{"formula": "amorphous In-Zn oxide (In:Zn = 1:1)", "case": "O atom (bonded to 1 In and 3 Zn; 2.53 Å from the defect) at interstitial H (charge -1; as H on metal; nearest metals Zn at 1.6 Å, In at 1.9 Å, Zn at 2.4 Å, Zn at 2.7 Å and In at 2.8 Å)", "xc": "DFT-r2SCAN", "remark": "not checked against measurements; a learned potential made the glass; usually not the lowest form at this charge; without the cell's charged background, about 0.2 eV higher per unit of positive charge; with the core hole its sign may differ", "initial-state ΔBE(O 1s) vs. the O mean in the defect-free film [eV]": 0.21, "initial-state contribution to the O 1s binding energy shift, referenced to the same atom with no defect present [eV]": 0.07}
{"formula": "non-crystalline In–Ga–Zn oxide with [In]:[Ga]:[Zn] = 3:1:2", "case": "O atom (bonded to 3 In and 1 Zn; 3.63 Å from the defect) at an O vacancy (charge +2; the missing O was bonded to 1 In and 3 Zn; nearest metals Zn at 2.2 Å, In at 2.3 Å, Zn at 2.5 Å, Zn at 2.5 Å and Zn at 3.4 Å)", "xc": "DFT-r2SCAN", "remark": "not checked against measurements; a learned potential made the glass; without the cell's charged background, about 0.2 eV higher per unit of positive charge; with the core hole its sign may differ", "initial-state ΔBE(O 1s) vs. the O mean in the defect-free film [eV]": 0.33, "initial-state contribution to the O 1s binding energy shift, referenced to the same atom with no defect present [eV]": 0.22}
{"formula": "a-In-Ga-O (cation ratio In:Ga = 1:1)", "case": "O atom (bonded to 1 In and 3 Ga; 3.21 Å from the defect) at an O vacancy holding one H (charge +1; as H on metal; the missing O was bonded to 1 In and 2 Ga; nearest metals Ga at 1.8 Å, Ga at 2.2 Å, In at 2.5 Å, Ga at 2.8 Å and In at 3.6 Å)", "xc": "DFT-r2SCAN", "remark": "not checked against measurements; a learned potential made the glass; without the cell's charged background, about 0.2 eV higher per unit of positive charge; with the core hole its sign may differ", "initial-state ΔBE(O 1s) vs. the O mean in the defect-free film [eV]": -0.04, "initial-state contribution to the O 1s binding energy shift, referenced to the same atom with no defect present [eV]": -0.01}
{"formula": "non-crystalline In–Ga–Zn oxide with [In]:[Ga]:[Zn] = 2:3:1", "case": "O atom (bonded to 1 In and 2 Ga; 3.91 Å from the defect) at an O vacancy (charge +2; the missing O was bonded to 1 In and 2 Ga; nearest metals Ga at 2.2 Å, In at 2.3 Å, Ga at 2.4 Å, Ga at 3.4 Å and Zn at 3.5 Å)", "xc": "DFT-r2SCAN", "remark": "not checked against measurements; a learned potential made the glass; without the cell's charged background, about 0.2 eV higher per unit of positive charge; with the core hole its sign may differ", "initial-state ΔBE(O 1s) vs. the O mean in the defect-free film [eV]": 0.22, "initial-state contribution to the O 1s binding energy shift, referenced to the same atom with no defect present [eV]": 0.39}
{"formula": "amorphous InGaZnO4 (cooled at 270 K/ps)", "case": "O atom (bonded to 1 In, 1 Ga and 1 Zn; 2.77 Å from the defect) at an O vacancy (charge 0; the missing O was bonded to 1 In, 1 Ga and 2 Zn; nearest metals Ga at 1.7 Å, In at 1.8 Å, Zn at 2.5 Å, Zn at 2.6 Å and Ga at 3.4 Å)", "xc": "DFT-r2SCAN", "remark": "not checked against measurements; a learned potential made the glass; with the core hole its sign may differ", "initial-state ΔBE(O 1s) vs. the O mean in the defect-free film [eV]": 0.01, "initial-state contribution to the O 1s binding energy shift, referenced to the same atom with no defect present [eV]": -0.04}
{"formula": "amorphous In-Ga-Zn oxide (In:Ga:Zn = 1:4:1)", "case": "O atom (bonded to 2 In and 2 Ga; 3.47 Å from the defect) at interstitial H (charge -1; as a hydroxyl; nearest metals Ga at 2.4 Å, Ga at 2.5 Å, In at 2.6 Å, Ga at 2.7 Å and In at 2.9 Å)", "xc": "DFT-r2SCAN", "remark": "not checked against measurements; a learned potential made the glass; metals trap two of the electrons, and in HSE06 such forms are almost never as stable as charge +1; includes a lasting rearrangement of the glass; without the cell's charged background, about 0.2 eV higher per unit of positive charge; with the core hole its sign may differ", "initial-state ΔBE(O 1s) vs. the O mean in the defect-free film [eV]": -0.06, "initial-state contribution to the O 1s binding energy shift, referenced to the same atom with no defect present [eV]": -0.25}
{"formula": "non-crystalline In–Ga–Zn oxide with [In]:[Ga]:[Zn] = 4:1:1", "case": "O atom (neighbours In at 2.06 Å (which has 5 O), In at 2.08 Å (6 O), In at 2.12 Å (6 O); 2.97 Å from the defect) at an O vacancy holding one H (charge -1; as H on metal; the missing O was bonded to 3 In and 1 Zn; nearest metals Zn at 1.6 Å, In at 2.1 Å, In at 2.2 Å, In at 3.6 Å and In at 3.7 Å)", "xc": "DFT-r2SCAN", "remark": "not checked against measurements; a learned potential made the glass; it may ionize in a larger cell; metals trap two of the electrons, and in HSE06 such forms are almost never as stable as charge +1; includes a lasting rearrangement of the glass; without the cell's charged background, about 0.2 eV higher per unit of positive charge; with the core hole its sign may differ", "initial-state ΔBE(O 1s) vs. the O mean in the defect-free film [eV]": -0.50, "initial-state contribution to the O 1s binding energy shift, referenced to the same atom with no defect present [eV]": -0.86}
{"formula": "amorphous In-Ga-Zn oxide (In:Ga:Zn = 3:2:1)", "case": "O atom (bonded to 1 In and 2 Ga; 3.34 Å from the defect) at an O vacancy holding one H (charge -1; as H on metal; the missing O was bonded to 2 In and 2 Ga; nearest metals Ga at 2.0 Å, In at 2.1 Å, In at 2.2 Å, Ga at 2.2 Å and In at 3.5 Å)", "xc": "DFT-r2SCAN", "remark": "not checked against measurements; a learned potential made the glass; metals trap two of the electrons, and in HSE06 such forms are almost never as stable as charge +1; without the cell's charged background, about 0.2 eV higher per unit of positive charge; with the core hole its sign may differ", "initial-state ΔBE(O 1s) vs. the O mean in the defect-free film [eV]": -0.06, "initial-state contribution to the O 1s binding energy shift, referenced to the same atom with no defect present [eV]": 0.10}
{"formula": "non-crystalline In–Ga–Zn oxide with [In]:[Ga]:[Zn] = 2:1:3", "case": "O atom (bonded to 1 In and 3 Zn; 3.21 Å from the defect) at an O vacancy (charge 0; the missing O was bonded to 1 In, 1 Ga and 2 Zn; nearest metals Ga at 1.7 Å, In at 1.9 Å, Zn at 2.0 Å, Zn at 2.6 Å and Ga at 2.8 Å)", "xc": "DFT-r2SCAN", "remark": "not checked against measurements; a learned potential made the glass; it may ionize in a larger cell; with the core hole its sign may differ", "initial-state ΔBE(O 1s) vs. the O mean in the defect-free film [eV]": -0.49, "initial-state contribution to the O 1s binding energy shift, referenced to the same atom with no defect present [eV]": -0.04}
{"formula": "non-crystalline In–Ga–Zn oxide with [In]:[Ga]:[Zn] = 5:1:6", "case": "O atom (bonded to 1 In and 3 Zn; 3.69 Å from the defect) at an O vacancy (charge +2; the missing O was bonded to 4 In; nearest metals In at 1.8 Å, In at 2.2 Å, In at 2.2 Å, In at 2.8 Å and In at 3.6 Å)", "xc": "DFT-r2SCAN", "remark": "not checked against measurements; a learned potential made the glass; includes a lasting rearrangement of the glass; without the cell's charged background, about 0.2 eV higher per unit of positive charge; with the core hole its sign may differ", "initial-state ΔBE(O 1s) vs. the O mean in the defect-free film [eV]": 0.51, "initial-state contribution to the O 1s binding energy shift, referenced to the same atom with no defect present [eV]": 0.24}
{"formula": "a-Ga-Zn-O (cation ratio Ga:Zn = 1:1)", "case": "O atom (bonded to 2 Ga and 1 Zn; to 1 Ga and 2 Zn without the defect; 1.90 Å from the defect) at an O vacancy holding two H (charge 0; as two H on metals; the missing O was bonded to 2 Ga and 1 Zn; nearest metals Ga at 1.8 Å, Zn at 1.9 Å, Ga at 2.2 Å, Zn at 3.2 Å and Ga at 3.2 Å)", "xc": "DFT-r2SCAN", "remark": "not checked against measurements; a learned potential made the glass; with the core hole its sign may differ", "initial-state ΔBE(O 1s) vs. the O mean in the defect-free film [eV]": -0.48, "initial-state contribution to the O 1s binding energy shift, referenced to the same atom with no defect present [eV]": 0.30}
{"formula": "Ga2O3 with an amorphous structure", "case": "O atom (bonded to 3 Ga; to 4 Ga without the defect; 2.45 Å from the defect) at interstitial H (charge -1; as H on metal; nearest metals Ga at 1.6 Å, Ga at 1.7 Å, Ga at 2.5 Å, Ga at 2.6 Å and Ga at 3.2 Å)", "xc": "DFT-r2SCAN", "remark": "not checked against measurements; a learned potential made the glass; usually not the lowest form at this charge; without the cell's charged background, about 0.2 eV higher per unit of positive charge; with the core hole its sign may differ", "initial-state ΔBE(O 1s) vs. the O mean in the defect-free film [eV]": -0.05, "initial-state contribution to the O 1s binding energy shift, referenced to the same atom with no defect present [eV]": -0.36}
{"formula": "a-In-Zn-O (cation ratio In:Zn = 5:1)", "case": "O atom (bonded to 4 In; 3.85 Å from the defect) at interstitial H (charge -1; as a hydroxyl; nearest metals In at 2.6 Å, In at 2.7 Å, In at 2.8 Å, In at 2.9 Å and In at 2.9 Å)", "xc": "DFT-r2SCAN", "remark": "not checked against measurements; a learned potential made the glass; it may ionize in a larger cell; metals trap two of the electrons, and in HSE06 such forms are almost never as stable as charge +1; includes a lasting rearrangement of the glass; without the cell's charged background, about 0.2 eV higher per unit of positive charge; with the core hole its sign may differ", "initial-state ΔBE(O 1s) vs. the O mean in the defect-free film [eV]": -0.06, "initial-state contribution to the O 1s binding energy shift, referenced to the same atom with no defect present [eV]": 0.05}
{"formula": "non-crystalline In–Ga–Zn oxide with [In]:[Ga]:[Zn] = 1:2:1", "case": "O atom (bonded to 2 Ga and 1 Zn; 2.76 Å from the defect) at interstitial H (charge +1; as a hydroxyl; nearest metals Ga at 2.4 Å, Zn at 2.7 Å, In at 2.7 Å, Ga at 2.8 Å and In at 3.0 Å)", "xc": "DFT-r2SCAN", "remark": "not checked against measurements; a learned potential made the glass; without the cell's charged background, about 0.2 eV higher per unit of positive charge; with the core hole its sign may differ", "initial-state ΔBE(O 1s) vs. the O mean in the defect-free film [eV]": -0.44, "initial-state contribution to the O 1s binding energy shift, referenced to the same atom with no defect present [eV]": 0.19}
{"formula": "non-crystalline In–Ga–Zn oxide with [In]:[Ga]:[Zn] = 10:1:1", "case": "O atom (bonded to 4 In; 2.98 Å from the defect) at interstitial H (charge -1; as H on metal; nearest metals In at 1.9 Å, In at 2.2 Å, In at 2.6 Å, In at 3.2 Å and In at 3.3 Å)", "xc": "DFT-r2SCAN", "remark": "not checked against measurements; a learned potential made the glass; usually not the lowest form at this charge; without the cell's charged background, about 0.2 eV higher per unit of positive charge; with the core hole its sign may differ", "initial-state ΔBE(O 1s) vs. the O mean in the defect-free film [eV]": -0.05, "initial-state contribution to the O 1s binding energy shift, referenced to the same atom with no defect present [eV]": 0.00}
{"formula": "non-crystalline In–Ga–Zn oxide with [In]:[Ga]:[Zn] = 1:1:4", "case": "O atom (bonded to 1 In, 1 Ga and 1 Zn; 2.81 Å from the defect) at an O vacancy holding one H (charge -1; as H on metal; the missing O was bonded to 2 Ga and 1 Zn; nearest metals Ga at 1.8 Å, Zn at 1.9 Å, Ga at 2.7 Å, Ga at 3.1 Å and Ga at 3.4 Å)", "xc": "DFT-r2SCAN", "remark": "not checked against measurements; a learned potential made the glass; it may ionize in a larger cell; metals trap two of the electrons, and in HSE06 such forms are almost never as stable as charge +1; without the cell's charged background, about 0.2 eV higher per unit of positive charge; with the core hole its sign may differ", "initial-state ΔBE(O 1s) vs. the O mean in the defect-free film [eV]": -0.48, "initial-state contribution to the O 1s binding energy shift, referenced to the same atom with no defect present [eV]": -0.05}